Formula & Symmetry & System & Method & Result & expt. \\
\hline
Li2TaNbO6 & R-3 & - & PET-OMAD-S (machine-learned potential) & lowest Γ-point phonon frequency excluding acoustic modes (imaginary reported as negative) -96.71 cm⁻¹ & - \\
zinc-blende indium(III) phosphide & - & (001) plane strained biaxially by -1% & GFN1-xTB (tight binding) & lowest Γ-point phonon frequency excluding acoustic modes (imaginary reported as negative) 336.6 cm⁻¹ & - \\
tetragonal In$_{2}$CH$_{2}$ & I-4m2 & lattice parameters set to Y$_{2}$CH$_{2}$ values & DFT-r2SCAN & lowest Γ-point phonon frequency excluding acoustic modes (imaginary reported as negative) -700.0 cm⁻¹ & - \\
cubic Ba$_{2}$ZnWO$_{6}$ (barium zinc tungstate) & Fm-3m & -2.4% [110] uniaxial strain & DFT-PBEsol & lowest Γ-point phonon frequency excluding acoustic modes (imaginary reported as negative) 86.48 cm⁻¹; average electronic part of the relative permittivity 5.003; orientationally averaged refractive index in the long-wavelength limit 2.237 & - \\
SrBi2O6 & P-31m & +3% uniaxial strain along [0001] & DFT-PBEsol & lowest Γ-point phonon frequency excluding acoustic modes (imaginary reported as negative) 81.14 cm⁻¹; average electronic part of the relative permittivity 4.376; orientationally averaged refractive index in the long-wavelength limit 2.092 & - \\
monoclinic Pt$_{3}$IrGe$_{2}$Si$_{2}$ & Pm & - & PET-OMat-S (machine-learned potential) & lowest Γ-point phonon frequency excluding acoustic modes (imaginary reported as negative) 38.54 cm⁻¹ & - \\
wurtzite cuprous chloride & - & (0001) plane strained biaxially by -1.5% & GFN1-xTB (tight binding) & lowest Γ-point phonon frequency excluding acoustic modes (imaginary reported as negative) 50.77 cm⁻¹ & - \\
tetragonal ZrO$_{2}$ (zirconium oxide) & P4$_{2}$/nmc & 6 GPa & DFT-PBE & lowest Γ-point phonon frequency excluding acoustic modes (imaginary reported as negative) 115.3 cm⁻¹; average electronic part of the relative permittivity 5.524; orientationally averaged refractive index in the long-wavelength limit 2.350; extraordinary minus ordinary refractive index -0.131 & ZrO2 (phase not stated) at ambient pressure: size of the birefringence 0.07; ZrO2 (tetragonal, P42/nmc): refractive index 2.05 (film, visible region, approximate); ZrO2 (tetragonal, P42/nmc) at ambient pressure: electronic permittivity 4.9 (orientation average) \\
Mn2ZrTiO6 & R3 & - & MACE-MPA-0 (machine-learned potential) & lowest Γ-point phonon frequency excluding acoustic modes (imaginary reported as negative) 130.8 cm⁻¹ & - \\
ScGaO3 & C2/m & - & MACE-MPA-0 (machine-learned potential) & lowest Γ-point phonon frequency excluding acoustic modes (imaginary reported as negative) 54.48 cm⁻¹ & - \\
orthorhombic CaSrHf$_{2}$O$_{6}$ & Amm2 & - & DFT-PBE & lowest Γ-point phonon frequency excluding acoustic modes (imaginary reported as negative) -79.85 cm⁻¹ & - \\
orthorhombic TiZr$_{2}$O$_{6}$ & Immm & 3 GPa & DFT-PBE & lowest Γ-point phonon frequency excluding acoustic modes (imaginary reported as negative) -201.9 cm⁻¹ & - \\